Crystal & Space group & System & Functional & Remark & Result \\
\hline
unpassivated GaP(110) surface & - & etch step CF4(g) → CF3 (near the surface, with no covalent bond to it) + F (on 1 Ga) (CF4 breaking its C-F bond), cell area 1.25 nm² & rev-vdW-DF2//r2SCAN+rVV10 & not checked against measurements; its electronic state is in doubt & reaction energy with the separated reactants as the zero of energy 1.75 eV \\
β-phase Si₃N₄(0001) at coverages of 6.0 NH₂ nm⁻² and 6.0 NH nm⁻² & - & reaction N-H* + Al(OiPr)3 → N-Al(OiPr)2* + iPrOH (first ligand exchange), simulation cell of area 1.50 nm² & HSE06-D3(BJ)//r2SCAN+rVV10 with a ωB97M-V cluster correction & r2SCAN+rVV10 missed its lab check on barriers & activation energy from the adsorbed state 1.27 eV; ΔE_TS (vs. separated reactants) -1.12 eV; reverse energy barrier from the product state before desorption 0.54 eV \\
the gas-phase ligand exchange ReF6 + Al(C2H5)3 → Re(C2H5)F5 + Al(C2H5)2F & - & - & transition-state theory with Eckart tunneling on PW6B95-D3(BJ)//ωB97X-D3(BJ) & not checked against measurements; strong spin-orbit coupling is left out & log10 k at 100 °C (high-pressure limit, k in cm³ molecule⁻¹ s⁻¹) -15.8; log10 k at 200 °C (high-pressure limit, k in cm³ molecule⁻¹ s⁻¹) -15.8; log10 k at 300 °C (high-pressure limit, k in cm³ molecule⁻¹ s⁻¹) -15.8; log10 k at 400 °C (high-pressure limit, k in cm³ molecule⁻¹ s⁻¹) -15.7 \\
amorphous 10:1:1 indium-gallium-zinc oxide & - & O atom (neighbours In at 2.07 Å (which has 5 O), In at 2.07 Å (5 O), In at 2.15 Å (6 O)), quenched structure 6 without defects, reorganized into a lower-energy form, spectrum broadened by 1 eV, energy scale aligned using the measured ZnO peak & r2SCAN with a full core hole & not checked against measurements; a learned potential made the glass & O K-edge absorption cross section at the 1st of 4 peaks 0.98 Mb; O K-edge XANES peak height (absolute cross section, 2nd of 4 peaks) 0.61 Mb; σ_peak (O K-edge XAS, peak 3 of 4) 0.69 Mb; σ_abs at the 4th of 4 O K-edge maxima 0.34 Mb \\
alpha-quartz silica & P3₂21 & Ge_Si–B_Si pair, spin-polarized, total moment 1 μB at charge state -2 and 0 μB at charge state -3, not the lowest-energy structure but a metastable one at charge state -2 & HSE06 + one-dimensional multiphonon theory & it has rearranged away from the named sites; one charge is never the lowest (negative U); the pair isn't bound at some charges; an unsure charge correction; the repulsion is overstated; such values missed their lab check badly, and real capture can be far faster & direct multiphonon electron capture cross-section at 300 K, charge state -2 5.2e-24 cm²; direct multiphonon electron capture cross-section at 450 K, charge state -2 1.4e-22 cm²; direct multiphonon rate coefficient for electron capture at T = 300 K into the defect with initial charge q = -2 8.6e-17 cm³/s; local Arrhenius activation energy of the electron-capture cross-section σ_n at about 300 K, trap charge -2 before capture 0.22 eV \\
Co substituting for Ni at the NiAl(110)/Si-terminated 3C-SiC(111) coincidence interface & - & solute coverage 1 atom per 1.16 nm², 10:14 coincidence cell, 10.9° rotation, SiC strained 1.4% and -0.6% & DFT-r2SCAN & not checked against measurements; an idealized interface, with no sites tried inside the SiC & E_seg at the most stable segregation site, relative to a substitutional site in bulk NiAl (negative if bound) -0.20 eV \\
Re adatom on bare TiC(100) & - & before reaction with the surface & DFT-PBEsol & the same calculation in r2SCAN+rVV10 missed its lab check & energy released on adsorbing a free atom from vacuum (positive if exothermic) 5.51 eV \\
Si (silicon) & Fd3̄m & interstitial K at the perfect 60° dislocation, Burgers vector 1/2⟨110⟩, line along ⟨110⟩, glide plane (111), core structure: glide set, with a 5/7 ring and its core atoms paired along the line, one defect per 15.4 Å of line & DFT-r2SCAN & this method missed its lab check; the clean dislocation would itself be charged & defect–dislocation interaction energy at defect charge q = +1, with attraction counted as positive 4.51 eV \\